Computed values

Cs2HfSe2S [C2221]
functional: r2SCAN+rVV10
enthalpy of formation: -1.69 eV/atom

TiPd7 [Fm-3m]
functional: DFT-r2SCAN
enthalpy of formation: -0.32 eV/atom

alpha-WNbLiO6
functional: r2SCAN+D4
enthalpy of formation: -2.62 eV/atom

calcium platinum hydride (CaPtH6) [No. 216], element: H
functional: PBEsol, harmonic
lowest non-acoustic phonon frequency at Γ using the PBEsol functional (negative values denote imaginary modes): 167 cm-1
highest zone-centre vibrational frequency in PBEsol neglecting LO–TO splitting: 2110 cm-1
min ωph(q) over cell-doubling q (PBEsol, < 0 if imaginary): 42 cm-1
PBEsol frequency of the most unstable phonon mode (negative, or 0 if no mode is unstable): 0 cm-1
maximum phonon frequency (PBEsol): 2113 cm-1
PBEsol mean phonon frequency ⟨ω⟩: 881 cm-1

TlGe3AsSe5 [No. 1]
functional: r2SCAN+rVV10
V/N: 26.7 A^3/atom

Rb2UZrO6 [P4/mmm]
functional: DFT-r2SCAN
theoretical density: 6.49 g/cc
atomisation energy per atom: 6.01 eV/atom

Ca-Pt-Sn compound CaPtSn [No. 216]
functional: DFT-r2SCAN
enthalpy of formation: -0.81 eV/atom

mercury molybdenum oxide (Hg2Mo2O7) [No. 2]
functional: DFT-r2SCAN
calculated Kane parameter Ep for the transition across the lowest direct bandgap: 0.04 eV